PW6B95-D3(BJ)//ωB97X-D3(BJ) run on gas-phase formation of RuHF4 and AlH2F from RuF5 and AlH3 via ligand exchange (remark: not checked against measurements; part of the path wasn't followed, so the barrier may be higher) finished: transition-state enthalpy at 298 K (relative to the separated reactants, quartet path) = -43.0 kJ/mol
r²SCAN-D4//ωB97X-D3(BJ) run on gas-phase ligand exchange Pt(CH3)2(cod) + AlCl3 → Pt(CH3)(cod)Cl + Al(CH3)Cl2, cod: 1,5-cyclooctadiene (remark: not checked against measurements; the saddle lies below the separated products; part of the path wasn't followed, so the barrier may be higher) finished: singlet TS enthalpy at 298 K with respect to the isolated reactants = -59.5 kJ mol⁻¹
PBE0-D3(BJ)//ωB97X-D3(BJ) run on gas-phase silylation Ir(acac)(cod) + SiH4 → Ir(SiH3)(cod) + Hacac, Hacac: acetylacetone (enol), acac: acetylacetonate, cod: 1,5-cyclooctadiene (remark: not checked against measurements) finished: relative enthalpy ΔH of the singlet TS in step 1 of 2 at 298 K (separated reactants as zero) = 12.7 kJ mol⁻¹
ωB97M-V//ωB97X-D3(BJ) run on homogeneous gas reaction MoO2I2 + HCHO → Mo(HCOO)(OH)I2 (addition route) (remark: not checked against measurements) finished: relative enthalpy ΔH of the singlet TS in step 2 of 2 at 298 K (separated reactants as zero) = 215.1 kJ mol⁻¹
ωB97M-V//ωB97X-D3(BJ) run on oxidative addition RhCl(CO)(g) + HI(g) → RhHClI(CO)(g) (remark: this method missed its lab check on activation energies; part of the path wasn't followed, so the barrier may be higher) finished: transition-state enthalpy at 298 K (relative to the separated reactants, triplet path) = -13.2 kJ/mol
CCSD(T)//ωB97X-D3(BJ) run on the gas-phase ligand exchange MoF5 + BH3 → MoHF4 + BH2F (remark: not checked against measurements; its basis overbinds saddles with such heavy atoms, so the barrier is probably too low) finished: transition-state enthalpy at 298 K (relative to the separated reactants, doublet path, step 2 of 2) = -58.8 kJ/mol
CCSD(T)//ωB97X-D3(BJ) run on protonolysis reaction TiI4(g) + N2H4(g) → Ti(NH2NH)I3(g) + HI(g) (remark: the same calculation in ωB97M-V missed its lab check on activation energies; its basis overbinds saddles with such heavy atoms, so the barrier is probably too low) finished: relative enthalpy ΔH of the singlet TS in step 1 of 2 at 298 K (separated reactants as zero) = -18.0 kJ mol⁻¹
CCSD(T)//ωB97X-D3(BJ) run on gas-phase oxidative addition RhCp + CH4 → RhH(CH3)Cp (remark: the same calculation in ωB97M-V missed its lab check on activation energies; DFT didn't confirm the whole path; part of the path wasn't followed, so the barrier may be higher; its basis overbinds saddles with such heavy atoms, so the barrier is probably too low) finished: relative enthalpy of the triplet transition state for step 2 of 2 at 298 K (separated reactants = 0) = 8.6 kJ mol⁻¹
ωB97M-V//ωB97X-D3(BJ) run on the gas-phase oxygen transfer WO3 + CO → WO2 + CO2 (remark: this method missed its lab check on activation energies; DFT didn't confirm the whole path) finished: relative enthalpy ΔH of the singlet TS in step 1 of 2 at 298 K (separated reactants as zero) = -67.2 kJ mol⁻¹
PW6B95-D3(BJ)//ωB97X-D3(BJ) run on gas-phase ligand exchange Rh(cod)Cp + AlH3 → RhH(cod) + AlH2Cp, cod: 1,5-cyclooctadiene (remark: not checked against measurements; one step's saddle wasn't found in DFT) finished: relative enthalpy ΔH of the singlet TS in step 1 of 2 at 298 K (separated reactants as zero) = -0.3 kJ mol⁻¹
ωB97M-V//ωB97X-D3(BJ) run on gas-phase formation of Ir(C2H5)F5 and Al(C2H5)2F from IrF6 and Al(C2H5)3 via ligand exchange (remark: not checked against measurements; strong spin-orbit coupling is left out) finished: transition-state enthalpy at 298 K (relative to the separated reactants, quartet path, step 2 of 2) = -245.4 kJ/mol
r²SCAN-D4//ωB97X-D3(BJ) run on the gas-phase silylation Ir(acac)(CO)2 + SiH2Cl2 → Ir(SiHCl2)(CO)2 + Hacac, Hacac: acetylacetone (enol), acac: acetylacetonate (remark: not checked against measurements) finished: relative enthalpy ΔH of the singlet TS in step 1 of 2 at 298 K (separated reactants as zero) = 40.8 kJ mol⁻¹
r²SCAN-D4//ωB97X-D3(BJ) run on gas-phase silylation Rh(hfac)(CO)2 + Si2H6 → Rh(SiH3)(CO)2 + SiH3OC(CF3)(CHC(CF3)(O)), hfac: hexafluoroacetylacetonate (remark: not checked against measurements) finished: relative enthalpy ΔH of the singlet TS in step 1 of 2 at 298 K (separated reactants as zero) = 61.6 kJ mol⁻¹
PW6B95-D3(BJ)//ωB97X-D3(BJ) run on RhCl(PF3)2 + Si2H6 → Rh(SiH3)(PF3)2 + SiH3Cl (silylation, gas phase) (remark: not checked against measurements; a far lower saddle may exist) finished: relative enthalpy ΔH of the singlet TS in step 1 of 2 at 298 K (separated reactants as zero) = -89.1 kJ mol⁻¹
CCSD(T)//ωB97X-D3(BJ) run on gas-phase formation of WHF5 and Al(CH3)2F from WF6 and AlH(CH3)2 via ligand exchange (remark: not checked against measurements; its basis overbinds saddles with such heavy atoms, so the barrier is probably too low) finished: relative enthalpy ΔH of the singlet TS in step 1 of 2 at 298 K (separated reactants as zero) = 0.0 kJ mol⁻¹
ωB97M-V//ωB97X-D3(BJ) run on the gas-phase ligand exchange NiCp2 + Al(CH3)3 → Ni(CH3)Cp + Al(CH3)2Cp (remark: not checked against measurements; one step's saddle wasn't found in DFT) finished: relative enthalpy of the triplet transition state for step 1 of 2 at 298 K (separated reactants = 0) = 30.2 kJ mol⁻¹
ωB97M-V//ωB97X-D3(BJ) run on gas-phase formation of MoOCl3I and AlClI2 from MoOCl4 and AlI3 via ligand exchange (remark: not checked against measurements; the saddle lies below the separated products; part of the path wasn't followed, so the barrier may be higher) finished: singlet TS enthalpy at 298 K with respect to the isolated reactants = -40.2 kJ mol⁻¹
PW6B95-D3(BJ)//ωB97X-D3(BJ) run on gas-phase insertion reaction of SiCl2 with TiBr4 giving Ti(SiBrCl2)Br3 (remark: the same calculation in ωB97M-V missed its lab check on activation energies; part of the path wasn't followed, so the barrier may be higher) finished: singlet TS enthalpy at 298 K with respect to the isolated reactants = 7.8 kJ mol⁻¹
r²SCAN-D4//ωB97X-D3(BJ) run on gas-phase reaction C6H5NH2 + SiCl(OSiH3)3 → HCl + Si(OSiH3)3(NHC6H5), second reactant: a molecular model of a chloride; surface modeled: silica (remark: not checked against measurements) finished: relative enthalpy ΔH of the singlet TS in step 2 of 2 at 298 K (separated reactants as zero) = -2.0 kJ mol⁻¹
PBE0-D3(BJ)//ωB97X-D3(BJ) run on homogeneous gas-phase ligand metathesis Co(CH2CHCH2)(CO)3 + SiH3N(CH3)2 → Co(N(CH3)2)(CO)3 + SiH3CH2CHCH2 (remark: not checked against measurements; part of the path wasn't followed, so the barrier may be higher) finished: singlet TS enthalpy at 298 K with respect to the isolated reactants = 169.1 kJ mol⁻¹
PBE0-D3(BJ)//ωB97X-D3(BJ) run on the gas-phase ligand exchange Pt(CH3)3Cp + AlH3 → PtH(CH3)2Cp + AlH2(CH3) (remark: not checked against measurements) finished: relative enthalpy ΔH of the singlet TS in step 2 of 2 at 298 K (separated reactants as zero) = -33.1 kJ mol⁻¹
PBE0-D3(BJ)//ωB97X-D3(BJ) run on the gas-phase ligand exchange WOCl4 + Al(CH3)3 → WO(CH3)Cl3 + Al(CH3)2Cl (remark: not checked against measurements) finished: relative enthalpy ΔH of the singlet TS in step 1 of 2 at 298 K (separated reactants as zero) = -45.2 kJ mol⁻¹
PBE0-D3(BJ)//ωB97X-D3(BJ) run on gas-phase ligand exchange Ru(EtCp)(dmpd) + AlH3 → RuH(EtCp) + AlH2(dmpd), dmpd: 2,4-dimethylpentadienyl (remark: not checked against measurements; one step's saddle wasn't found in DFT) finished: relative enthalpy ΔH of the singlet TS in step 1 of 2 at 298 K (separated reactants as zero) = 2.4 kJ mol⁻¹
PBE0-D3(BJ)//ωB97X-D3(BJ) run on gas-phase formation of WClF5 and AlCl2F from WF6 and AlCl3 via ligand exchange (remark: not checked against measurements; a lower saddle may exist) finished: relative enthalpy ΔH of the singlet TS in step 1 of 2 at 298 K (separated reactants as zero) = 10.6 kJ mol⁻¹